formula & symmetry & case & method & remark & result \\
\hline
bare Rh(111) & - & S atom (in C4H4S; bonded to C, and to 2 Rh of the surface) of reacted thiophene (rearranged), coverage 1.01 per nm² & r2SCAN on r2SCAN+rVV10 geometries & other products may be lower & Bader atomic charge q(S) in the electronic ground state -0.05 e; Bader atomic charge q(S) in the core-hole final state, hole charge counted -0.19 e; gain in QTAIM electron population of the adsorbate due to the core hole (exaggerates the charge transfer) 0.97 \\
monoclinic HfO$_2$ & - & interstitial Ca diffusion, path: the lowest for long-range travel within one plane, charge +2 & PBEsol & a rival form or path lies close; not checked against measurements & migration volume (positive if pressure raises the barrier) 8.1 Å3; slope of migration energy vs. tensile biaxial strain in the (001) plane -84 meV/%; strain coefficient of the migration energy under uniaxial tension along [100] -64 meV/% \\
Hf$_{0.5}$Zr$_{0.5}$O$_2$:Zn (3.12 cat%) in the monoclinic P21/c phase with compensating V_O on 1.56% of sites & - & Zr$_{16}$Hf$_{15}$ZnO$_{63}$ SQS supercell, one configuration, matched to the polar phase's (001) plane at +2% biaxial strain, own lowest-energy orientation & r2SCAN & not checked against measurements & shortest lattice parameter of the pseudocubic cell 5.148 Å; length of the middle pseudocubic axis 5.150 Å; pseudocubic long-axis length 5.366 Å \\
antimony-doped 3C-SiC (F-43m) with [Sb_C] = 4.5×10²⁰ cm⁻³ (0.926% of that sublattice) & - & periodic charge-neutral doping, pristine r2SCAN lattice constants, SOC not included & r2SCAN & not checked against measurements & doping shift ΔE$_v$ of the lowest-energy component of the split VB edge -0.154 eV; lowest-sublevel spectral weight of the split valence band edge E$_v$ 42 %; doping-induced shift of the second-lowest sublevel of the split valence band edge 0.148 eV; VBM spectral weight (second split component from the bottom) 55 % \\
missing O atom with H added, near the boundary of amorphous SiO$_2$ on amorphous InGaZnO$_4$ (model 2) & - & in the amorphous SiO$_2$, 1.7 Å away from interface 1 & r2SCAN & one site in one model; includes a wider rearrangement of the stack; the passivant doesn't stay bonded at the defect; not checked against measurements & E$_b$(H) at constant q = +2 (vs. free H atom, E$_b$ > 0 means bound) 3.17 eV \\
alpha-quartz SiO$_2$ & - & As substituting for Si, lowest formation energy configuration for each q & DD-r2SCAN & not checked against measurements & lowest eigenvalue of the elastic dipole tensor in charge state +1, with the Fermi level at the VBM (positive for lattice expansion) -2.7 eV; middle principal elastic dipole moment at charge +1, Fermi level at VBM (sign convention: positive expands the crystal) -1.9 eV; highest elastic dipole principal value for the defect with charge +1, Fermi level at the top of the valence band (expansion positive) -0.9 eV \\
Si–O bond cleavage in Si(OH)$_3$-OGa(OH)$_2$(H$_2$O) (gallium silicate cluster model) by H$_3$PO$_4$ in aqueous solution & - & 3 additional explicit water molecules, 1 M etchant, associative mechanism & ωB97M-V/SMD//B3LYP-D4 & this method missed its lab check; the metal has fewer neighbors than in many solids, so may react far more easily than its film; the metal may hold too few waters; forms with a further bridge, which can be much lower, were left out & activation free energy at 25 °C (largest rise from the reactants or any earlier minimum) 65.9 kJ/mol; common logarithm of the transition-state theory (TST) rate per bond per second in 1 molar etchant at 25 °C 1.2 \\
the gas-phase dissociative ionization e⁻ + AlMe2(NMe3) → AlMe2 + NMe3⁺ + 2 e⁻ & - & - & r2SCAN-D4//ωB97X-D3(BJ) & not checked against measurements & thermochemical threshold at 0 K 8.49 eV \\
stepped Ir(211) with one Ir atom at a depth of 4.6 Å replaced by W & - & - & BEEF-vdW on rescaled rev-vdW-DF2 geometries & the same calculation in rev-vdW-DF2 missed its lab check on pure metals & substitution energy E$_{sub}$ (W on the Ir site, elemental solid reference states) -1.04 eV \\
polar orthorhombic (Pca21) HfO$_2$ with In on 18.8% of the cation sites and compensating vacancies on 4.69% of the O sites & - & stress-free, Hf$_{26}$In$_6$O$_{61}$ SQS supercell, one configuration & r2SCAN & not checked against measurements; the polar phase is strongly distorted & average high-frequency dielectric constant ε$_∞$ 4.60 \\
w-InN & - & As substituting for In, defects of charge +2 at 1×10²⁰ cm⁻³, no scattering by free electrons or holes, mean over crystal directions & PBEsol (partly with r2SCAN force constants) + T-matrix and Boltzmann transport & the same calculation in r2SCAN missed its lab check on dopants that give free carriers; the defect's scattering is probably a little low; the host's gap nearly or wholly closes in this functional & lattice contribution to thermal conductivity at 300 K including boundary scattering with L$_b$ = 20 nm 9.23 W/m-K; lattice contribution to thermal conductivity at 300 K including boundary scattering with L$_b$ = 100 nm 20.0 W/m-K; lattice contribution to thermal conductivity at 300 K including boundary scattering with L$_b$ = 1000 nm 38.4 W/m-K \\
gaseous ClNO & - & name: nitrosyl chloride & ωB97X-D3(BJ) & - & N–O distance 1.131 Å; N–Cl distance 1.928 Å; Cl–N–O valence angle 113 deg \\
Pbcn ZrO$_2$ (010) slab in vacuum (6 cation layers) & - & orientation given in the axes of a 5.0 × 5.6 × 5.2 Å cell, both faces clean & one-shot HSE06 on r2SCAN+rVV10 orbitals and geometries & not checked against measurements & energy of the uncleaved crystal above the bulk monoclinic phase (space group P21/c) 108.6 meV per cation \\
amorphous Al$_2$O$_3$ with 7.2 OH per 100 Å² of surface & - & reaction O-H* + PH2(tBu) → O-PH(tBu)* + H2 (PH2(tBu) = (tert-butyl)phosphine), in-plane cell area 1.11 nm², pressure of the gas 10 Pa & transition-state theory on optB88-vdW//r2SCAN+rVV10 & r2SCAN+rVV10 missed its lab check on sticking probabilities; a lower path may exist; one patch of a glass that a learned potential made; the slab has a lower form; with estimated vibrations & Arrhenius activation energy of the reaction from the adsorbed state at 250 °C 2.37 eV; log10[k(250 °C)/s⁻¹] for the adsorbed precursor state reacting -11.2; log10 of the rate constant of the reverse reaction in s⁻¹ at 250 °C -7.7; log10 of the reactive uptake coefficient at 250 °C -19.7 \\
tetragonal (P42/nmc) ZrO2 with Y on 6.25% of the cation sites and Ta on 6.25% of the cation sites & - & stress-free, one quasi-random Zr28Y2Ta2O64 cell & HSE06 & not checked against measurements & computed bandgap (counting any defect levels) 5.6 eV \\
W & Im-3m & free-standing 0.67 nm thick (110) film, 3 atomic layers, with 7 O atoms/nm² adsorbed in an ordered layer on the top face & PBEsol on rescaled r2SCAN geometries & this method missed its lab check on elements' work functions & work function Φ averaged over both faces 5.09 eV \\
gas-phase reaction Zr(NMe2)3(OSiH3) → Zr(NMe2)3 + OSiH3 & - & - & a collision-limit estimate on PBE0-D3(BJ) & not checked against measurements & upper limit of log10 k∞ (k∞ in s⁻¹) at 200 °C -41.7; upper limit of log10 k∞ (k∞ in s⁻¹) at 300 °C -31.1; upper limit of log10 k∞ (k∞ in s⁻¹) at 400 °C -23.7 \\
non-crystalline Ga-Zn oxide of metal composition Ga:Zn = 5:1 & - & Ga atom (neighbours O at 1.90, 1.90, 1.94, 1.95 and 2.00 Å; nearest metal Ga at 2.98 Å; 4.97 Å from the defect) at an O vacancy (charge +1; the missing O was bonded to 1 Ga and 2 Zn; nearest metals Ga at 1.9 Å, Zn at 2.3 Å, Zn at 2.5 Å, Ga at 3.3 Å and Ga at 3.5 Å) & r2SCAN & a learned potential made the glass; this form is never the stable one in HSE06 & spin-up minus spin-down s-electron count in the atomic PAW sphere 0.004 electrons; p contribution to the atom's net spin in its projector augmented-wave (PAW) sphere 0.003 electrons; d component of the site-projected spin magnetisation (PAW sphere) 0.001 electrons \\
gas-phase reaction Si(NHtBu)(NMe2)3 → Si(NH2)(NMe2)3 + Me2C=CH2 & - & - & r2SCAN-D4//PBE0-D3(BJ) & not checked against measurements & one-step enthalpic barrier at 298 K 280.9 kJ/mol \\
MoHCl$_4$ adsorbed on the Mo (110) facet & - & - & rev-vdW-DF2 & this method missed its lab check; some starts fell apart, so it may be short-lived & formation energy referenced to solid Mo and gas-phase HCl and H$_2$ -5.80 eV \\
wurtzite ZnO & P63mc & Au on Zn's site, charge 0, spin 1/2, about Cs symmetry, nucleus: O with 4 Zn at 1.97 to 2.00 Å, 5.31 Å from the atom with the most spin & PBEsol on HSE06 geometries & - & ¹⁷O C$_Q$ -0.44 MHz; integrated spin magnetization in the atom's Voronoi volume 0.012 electrons \\
the reaction CH3CH2CH3* → CH3CH2CH2* + H* on Si-terminated TaSi2(10-12) & - & - & r2SCAN+rVV10//rev-vdW-DF2 & the same calculation in rev-vdW-DF2 missed its lab check & barrier height from the adsorbed reactant to the transition state 1.26 eV; saddle-point energy with respect to the gaseous reactant 0.93 eV \\
amorphous In-Ga oxide (In:Ga = 2:1) & - & O atom (bonded to 1 In and 2 Ga at 1.86 to 2.05 Å), defect-free, quenched sample 2 & r2SCAN with semicore states & such values missed their lab check; a learned potential made the glass & electric quadrupole coupling constant C_Q of the O-17 nucleus 5.58 MHz \\
gas-phase DI channel e⁻ + Mo(O)H$_2$ → 2e⁻ + Mo(O)H⁺ + H & - & - & PBE0-D3(BJ)//ωB97X-D3(BJ) & not checked against measurements & thermochemical threshold at 0 K 10.80 eV \\